Calculations on a (100)-oriented surface of Fe2Pd8Ag intermetallic (C2/m) (thickness t = 19.8 Å) with HSE06 (remark: doubtful: the result may have an error that comes from the set-up or the analysis) yield a maximum atom-resolved spin moment of 3.823 μB.